| formula | space group | theory | remark | unconventional spin Hall conductivity (r²SCAN, spin polarisation along the spin flow) [ħ/e S/cm] | intrinsic spin Hall conductivity calculated with r²SCAN [ħ/e S/cm] |
|---|---|---|---|---|---|
| Zr2KTe4 | R-3m, No. 166 | r²SCAN, intrinsic part, bands filled at 300 K | - | 8 | -43 |
| CaPt5Si2 | Immm | r²SCAN, intrinsic part, bands filled at 300 K | - | 128 | 302 |
| Y3CBi | Cmmm, No. 65 | r²SCAN, intrinsic part, bands filled at 300 K | - | 130 | -112 |
| BiBa4S2 | Cmcm, No. 63 | r²SCAN, intrinsic part, bands filled at 300 K | without its moments | 9 | 0 |
| LaTe5 | Cmcm, No. 63 | r²SCAN, intrinsic part, bands filled at 300 K | - | 126 | 52 |
| Nb5Se4 | I4/m | r²SCAN, intrinsic part, bands filled at 300 K | - | 145 | -81 |
| RuLaGe3 | I4mm, No. 107 | r²SCAN, intrinsic part, bands filled at 300 K | - | 129 | 81 |
| Al4PdYGe2 | R-3m, No. 166 | r²SCAN, intrinsic part, bands filled at 300 K | - | 21 | 6 |